DFT results

Within r2SCAN+rVV10 with HSE06 band edges, Cmc2<sub>1</sub> Bi<sub>2</sub>GeO<sub>5</sub> (100) on I-4 Cu<sub>2</sub>ZnSnS<sub>4</sub> (100) is found to have a valence band lineup (Bi<sub>2</sub>GeO<sub>5</sub> measured from Cu<sub>2</sub>ZnSnS<sub>4</sub>) of -2.36 eV and a conduction band lineup (Bi<sub>2</sub>GeO<sub>5</sub> measured from Cu<sub>2</sub>ZnSnS<sub>4</sub>) of -0.154 eV. Within r2SCAN+rVV10 with HSE06 band edges, F-43m ScAuSn(110) on F-43m GaAs(110) is found to have a valence band lineup (ScAuSn measured from GaAs) of 0.803 eV and a conduction band lineup (ScAuSn measured from GaAs) of -0.347 eV. Within DFT (r2SCAN), a V<sub>3</sub>Bi gate electrode on ZrO<sub>2</sub> (remark: a learned potential made the glass; this method failed a lab check: effective work function on HfO₂) is found to have an effective work function of the metal on the dielectric of 4.13 eV. R-3m LiRhO<sub>2</sub> (10-14) on F-43m NbFeSb (100) was studied in r2SCAN+rVV10 with HSE06 band edges, where its valence band lineup (LiRhO<sub>2</sub> measured from NbFeSb) equals -0.341 eV and its conduction band lineup (LiRhO<sub>2</sub> measured from NbFeSb) equals 1.79 eV. I4/mmm Sr<sub>3</sub>Ti<sub>2</sub>O<sub>7</sub> (001) covered by P-3m1 CaCd<sub>2</sub>Sb<sub>2</sub> (0001) was studied in r2SCAN+rVV10, where its interfacial work of separation equals 0.869 J/m2, its minimum atom–atom distance between film and substrate equals 2.28 angstrom and its interface dipole equals 2.04 eV. Within HSE06+SOC, In<sub>0.25</sub>Al<sub>0.75</sub>P/In<sub>0.75</sub>Al<sub>0.25</sub>P on a (001) GaAs substrate is found to have a conduction band lineup (In<sub>0.75</sub>Al<sub>0.25</sub>P measured from In<sub>0.25</sub>Al<sub>0.75</sub>P) of 0.242 eV, a valence band lineup (In<sub>0.25</sub>Al<sub>0.75</sub>P measured from In<sub>0.75</sub>Al<sub>0.25</sub>P) of -0.288 eV, a theoretical bandgap of In<sub>0.25</sub>Al<sub>0.75</sub>P of 2.05 eV and a theoretical bandgap of In<sub>0.75</sub>Al<sub>0.25</sub>P of 2.00 eV. C2/c BiVO<sub>4</sub> (010) with an I4/mcm CoSn<sub>2</sub> (101) overlayer was studied in r2SCAN+rVV10 with HSE06 band edges (remark: this method failed a lab check: a barrier's change between two metals on one substrate), where its n-type Schottky barrier equals 0.301 eV and its p-type Schottky barrier equals 2.84 eV. Im-3m Mo(100) on Pm-3m RbCaF3(100) was studied in r2SCAN+rVV10 with HSE06 band edges (remark: this method failed a lab check: a barrier's change between two metals on one substrate), where its n-type Schottky barrier equals 1.84 eV and its p-type Schottky barrier equals 6.88 eV. Within r2SCAN+rVV10, I4<sub>1</sub>/a CaZnF<sub>4</sub> (112) covered by P4<sub>2</sub>/mnm TaO<sub>2</sub> (100) (remark: this method failed a lab check: work of separation) is found to have an interfacial work of separation of 1.52 J/m2. P6<sub>3</sub>/mmc Ru (0001) covered by P2<sub>1</sub>2<sub>1</sub>2 Pd<sub>7</sub>Se<sub>4</sub> (010) was studied in r2SCAN+rVV10, where its interfacial work of separation equals 3.00 J/m2, its minimum atom–atom distance between film and substrate equals 2.41 angstrom and its contact potential across the interface equals 0.0543 eV. Fm-3m TiN(100) on P63mc AlN(10-10) was studied in r2SCAN+rVV10 (remark: this method failed a lab check: work of separation), where its interfacial work of separation equals 1.48 J/m2. Within r2SCAN+rVV10, F-43m YPtSb (110) covered by Pm-3m VRh<sub>3</sub> (110) (remark: this method failed a lab check: work of separation) is found to have an interfacial work of separation of 3.15 J/m2. Fm-3m VN (100) covered by P4<sub>2</sub>/mnm Ti<sub>2</sub>N (110) was studied in r2SCAN+rVV10, where its interfacial work of separation equals 3.93 J/m2, its minimum atom–atom distance between film and substrate equals 1.92 angstrom and its contact potential across the interface equals -0.351 eV. 1L-BiOCl/1L-CdPSe<sub>3</sub> was studied in r2SCAN+rVV10 with HSE06 band edges, where its conduction band lineup (BiOCl measured from CdPSe<sub>3</sub>) equals -0.835 eV. Fddd TiSi<sub>2</sub> (001) covered by Fm-3m VH<sub>2</sub> (110), coincidence cell 4 was studied in r2SCAN+rVV10, where its interfacial work of separation equals 3.48 J/m2, its minimum atom–atom distance between film and substrate equals 1.97 angstrom and its contact potential across the interface equals 0.132 eV. P-3m1 MgBr<sub>2</sub> (0001) covered by Fm-3m PrH<sub>2</sub> (111) was studied in r2SCAN+rVV10 (remark: this method failed a lab check: work of separation), where its interfacial work of separation equals 0.354 J/m2. Within r2SCAN+rVV10, Fm-3m CoSi<sub>2</sub> (111) covered by P6<sub>3</sub>/mmc Er (0001) is found to have an interfacial work of separation of 4.05 J/m2, a minimum atom–atom distance between film and substrate of 2.60 angstrom and a contact potential across the interface of -1.88 eV. Within r2SCAN+rVV10, 1L-MgAl<sub>2</sub>S<sub>4</sub>/1L-HfS<sub>2</sub> is found to have an interfacial binding energy (E<sub>b</sub>) of 12.9 meV/Å^2, an interface spacing of 3.38 angstrom and an interface dipole of -0.0841 eV. Within DFT (r2SCAN), an InMo gate electrode on SiO<sub>2</sub> (remark: a learned potential made the glass) is found to have an effective work function of the metal on the dielectric of 4.24 eV, a metal work function after separation from the dielectric of 4.22 eV and a work of separation W<sub>sep</sub> without relaxation of 0.077 J/m2. Ti (0001) on top of BaO-ended cubic perovskite-type BaZrO<sub>3</sub> (001) was studied in r2SCAN+rVV10 with HSE06 band edges, where its n-type Schottky barrier equals 0.407 eV. Within r2SCAN+rVV10 with HSE06 band edges, F-43m BN (110) on I-42m Cu<sub>2</sub>CdGeTe<sub>4</sub> (110) is found to have a valence band lineup (BN measured from Cu<sub>2</sub>CdGeTe<sub>4</sub>) of -2.51 eV and a conduction band lineup (BN measured from Cu<sub>2</sub>CdGeTe<sub>4</sub>) of 2.76 eV. Within r2SCAN+rVV10, R-3c CaCO<sub>3</sub> (0001) covered by Fm-3m Ni (111) (remark: this method failed a lab check: work of separation) is found to have an interfacial work of separation of 0.825 J/m2. Within r2SCAN+rVV10, Cmcm InPO<sub>4</sub> (011) covered by Pmc2<sub>1</sub> InGaN<sub>2</sub> (010) [wurtzite (10-10)], coincidence cell 2 is found to have an interfacial work of separation of 1.39 J/m2, a minimum atom–atom distance between film and substrate of 1.94 angstrom and an interface dipole of -1.16 eV. P6<sub>3</sub>/mmc LiO (10-10) on Fd-3m Ge (110) was studied in r2SCAN+rVV10 with HSE06 band edges, where its valence band lineup (LiO measured from Ge) equals -1.18 eV and its conduction band lineup (LiO measured from Ge) equals 2.52 eV.